First-principles data

The reaction Fe* + F* + HBr(g) → FeBr* + HF(g) at a top Fe atom (originally bonded to 5 F) on FeF3(01-12) at its fivefold site (simulation cell with a 1.33 nm² cross-section parallel to the surface) was studied in r²SCAN+rVV10 (remark: not checked against measurements; a state may be metastable), where its reaction energy of the ligand's uptake equals -0.27 eV. The reaction Al(SCH3)2* + F* + CH3SH(g) → Al(SCH3)3* + HF(g) at a top Al atom (originally bonded to 3 F and 3 O) on fluorinated α-Al2O3(0001) with 10.2×10¹⁴ F/cm² (with surface reconstruction, 1.37 nm² surface cell) was studied in HSE06-D3(BJ)//r²SCAN+rVV10 (remark: not checked against measurements; a state may be metastable; the surface has many rebuilt forms, and lower ones may exist), where its reaction energy of the ligand's uptake equals 0.40 eV. The reaction Pd(N2H4)* + N2H4(g) → Pd(N2H4)2* at a top Pd atom (originally bonded to 4 Cl) on α-PdCl2(110) (1.55 nm² cell) was studied in r²SCAN+rVV10 (remark: not checked against measurements), where its reaction energy of the ligand's uptake equals -1.98 eV. Within HSE06-D3(BJ)//r²SCAN+rVV10, the reaction Hf(HCOO)2* + F* + HCOOH(g) → Hf(HCOO)3* + HF(g) at a top Hf atom (originally bonded to 6 F) on amorphous HfOF2 (1.39 nm² cell) (remark: not checked against measurements; a state may be metastable; one site of one small amorphous model) is found to have a reaction energy of the ligand's uptake of -0.07 eV. Within HSE06-D3(BJ)//r²SCAN+rVV10, the reaction Y(hfac)* + F* + Hhfac(g) → Y(hfac)2* + HF(g) at the added Y atom (originally bonded to 6 F) on YF3(010) with one added YF3 unit (simulation cell with a 1.66 nm² cross-section parallel to the surface) (remark: not checked against measurements) is found to have a reaction energy of the ligand's uptake of -0.06 eV. The reaction Zr(OiPr)* + F* + iPrOH(g) → Zr(OiPr)2* + HF(g) at the added Zr atom (originally bonded to 6 F) on β-ZrF4(100) + 1 ZrF4 unit (simulation cell with a 1.54 nm² cross-section parallel to the surface) was studied in ωB97M-V//r²SCAN+rVV10 (remark: not checked against measurements; a state may be metastable), where its reaction energy of the ligand's uptake equals 0.06 eV. Within rev-vdW-DF2//r²SCAN+rVV10, the reaction Ti(Me2amd)* + H(Me2amd)(g) → Ti(Me2amd)2* + H* (on O) (Me2amd = N,N'-dimethylacetamidinate) at a top Ti atom (originally bonded to 5 O) on pristine rutile TiO2(110) (simulation cell with a 1.15 nm² cross-section parallel to the surface) (remark: not checked against measurements; a state may be metastable; crowded by its periodic images; sensitive to the slab's thickness) is found to have a reaction energy of the ligand's uptake of -0.14 eV. The reaction ZrI2* + F* + HI(g) → ZrI3* + HF(g) at the added Zr atom (originally bonded to 6 F) on β-ZrF4(100) with one added ZrF4 unit (1.54 nm² cell) was studied in rev-vdW-DF2//r²SCAN+rVV10 (remark: not checked against measurements), where its reaction energy of the ligand's uptake equals 0.42 eV. Within HSE06-D3(BJ)//r²SCAN+rVV10, the reaction Al(CF3COO)* + F* + CF3COOH(g) → Al(CF3COO)2* + HF(g) at a top Al atom (originally bonded to 6 F) on α-AlF3(01-12) at its sixfold site (1.92 nm² cell) (remark: not checked against measurements; a state may be metastable) is found to have a reaction energy of the ligand's uptake of 0.11 eV. The reaction Sn(C2H5)3* + F* + Zn(C2H5)2(g) → Sn(C2H5)4* + ZnF(C2H5)(g) at a top Sn atom (originally bonded to 6 F) on (001) SnF4 (simulation cell with a 1.65 nm² cross-section parallel to the surface) was studied in RPBE//r²SCAN+rVV10 (remark: not checked against measurements; a ligand is more a radical than an anion; a state is an ion pair, not a neutral adsorbed molecule; a state may be metastable; its electronic state is in doubt), where its reaction energy of the ligand's uptake equals 1.34 eV. Within r²SCAN+rVV10, the reaction Li* + PEt3(g) → Li(PEt3)* at a top Li atom (originally bonded to 5 F) on LiF(100) (1.18 nm² cell) (remark: not checked against measurements) is found to have a reaction energy of the ligand's uptake of -0.56 eV. Within ωB97M-V//r²SCAN+rVV10, the reaction Ga* + Cl* + H2(g) → GaH* + HCl(g) at a top Ga atom (originally bonded to 3 N and 2 Cl) on GaN(0001) at θ(Cl) = 0.75 ML with respect to top-layer Ga (simulation cell with a 1.05 nm² cross-section parallel to the surface) (remark: not checked against measurements; the polar slab has an unscreened field) is found to have a reaction energy of the ligand's uptake of 0.88 eV. Within r²SCAN+rVV10, the reaction Sn(OiPr)3* + iPrOH(g) → Sn(OiPr)4* + H* (on O) at a top Sn atom (originally bonded to 5 O) on pristine rutile SnO2(110) (simulation cell with a 1.29 nm² cross-section parallel to the surface) (remark: not checked against measurements; a state may be metastable; sensitive to the slab's thickness) is found to have a reaction energy of the ligand's uptake of -0.96 eV. The reaction ScBr* + F* + HBr(g) → ScBr2* + HF(g) at a top Sc atom (originally bonded to 6 F) on ScF3(100) surface at a six-coordinate site (simulation cell with a 1.62 nm² cross-section parallel to the surface) was studied in RPBE//r²SCAN+rVV10 (remark: not checked against measurements), where its reaction energy of the ligand's uptake equals 0.65 eV. Within HSE06-D3(BJ)//r²SCAN+rVV10, the reaction BaH* + F* + SiH4(g) → BaH2* + SiH3F(g) at a top Ba atom (originally bonded to 7 F) on (111) BaF2 (simulation cell with a 1.48 nm² cross-section parallel to the surface) (remark: not checked against measurements) is found to have a reaction energy of the ligand's uptake of 1.30 eV. Within rev-vdW-DF2//r²SCAN+rVV10, the reaction NiCl2* + PMe3(g) → NiCl2(PMe3)* at the added Ni atom (originally bonded to 3 Ni) on (111) surface of nickel with one adatom (simulation cell with a 1.30 nm² cross-section parallel to the surface) (remark: not checked against measurements; a state may be metastable) is found to have a reaction energy of the ligand's uptake of -1.73 eV. The reaction Co(C2H5)* + Cl* + C2H6(g) → Co(C2H5)2* + HCl(g) at the added Co atom (originally bonded to 4 Cl) on CoCl2(10-14) with one added CoCl2 unit (simulation cell with a 1.49 nm² cross-section parallel to the surface) was studied in rev-vdW-DF2//r²SCAN+rVV10 (remark: not checked against measurements; another spin state is close in energy; its electronic state is in doubt), where its reaction energy of the ligand's uptake equals 1.40 eV. Within ωB97M-V//r²SCAN+rVV10, the reaction Ga* + F* + NH3(g) → Ga(NH2)* + HF(g) at a top Ga atom (originally bonded to 5 F) on GaF3(01-12) at its fivefold site (simulation cell with a 2.01 nm² cross-section parallel to the surface) (remark: not checked against measurements) is found to have a reaction energy of the ligand's uptake of -0.42 eV. Within RPBE//r²SCAN+rVV10, the reaction Cd* + F* + HI(g) → CdI* + HF(g) at a top Cd atom (originally bonded to 7 F) on (111) CdF2 (simulation cell with a 1.50 nm² cross-section parallel to the surface) (remark: not checked against measurements) is found to have a reaction energy of the ligand's uptake of -0.85 eV. Within rev-vdW-DF2//r²SCAN+rVV10, the reaction Pb(C2H5)* + F* + Zn(C2H5)2(g) → Pb(C2H5)2* + ZnF(C2H5)(g) at a top Pb atom (originally bonded to 7 F) on β-PbF2 (111) surface (simulation cell with a 1.35 nm² cross-section parallel to the surface) (remark: not checked against measurements; a state may be metastable; includes a rearrangement of the surface; may include a rearrangement of the surface) is found to have a reaction energy of the ligand's uptake of 0.78 eV. Within rev-vdW-DF2//r²SCAN+rVV10, the reaction Ni(CH3COO)* + Cl* + CH3COOH(g) → Ni(CH3COO)2* + HCl(g) at a top Ni atom (originally bonded to 5 Cl) on (10-14) NiCl2 (simulation cell with a 1.44 nm² cross-section parallel to the surface) (remark: not checked against measurements) is found to have a reaction energy of the ligand's uptake of 0.37 eV. Within r²SCAN+rVV10, the reaction Mg* + F* + SiCl4(g) → MgCl* + SiFCl3(g) at a top Mg atom (originally bonded to 3 O and 3 F) on fluorinated MgO(111), with 13.1 F per nm² (1.22 nm² cell) (remark: not checked against measurements) is found to have a reaction energy of the ligand's uptake of 0.17 eV. The reaction CaBr* + F* + SiBr4(g) → CaBr2* + SiFBr3(g) at a top Ca atom (originally bonded to 7 F) on (111) CaF2 (simulation cell with a 1.52 nm² cross-section parallel to the surface) was studied in RPBE//r²SCAN+rVV10 (remark: not checked against measurements; a state may be metastable), where its reaction energy of the ligand's uptake equals -0.33 eV. The reaction La* + Cl* + HCOOH(g) → La(HCOO)* + HCl(g) at a top La atom (originally bonded to 8 Cl) on (10-10) LaCl3 (simulation cell with a 1.96 nm² cross-section parallel to the surface) was studied in ωB97M-V//r²SCAN+rVV10 (remark: not checked against measurements), where its reaction energy of the ligand's uptake equals -0.33 eV. The reaction La(CF3COO)* + F* + CF3COOH(g) → La(CF3COO)2* + HF(g) at a top La atom (originally bonded to 9 F) on (0001) LaF3 (simulation cell with a 1.33 nm² cross-section parallel to the surface) was studied in rev-vdW-DF2//r²SCAN+rVV10 (remark: not checked against measurements), where its reaction energy of the ligand's uptake equals -0.27 eV.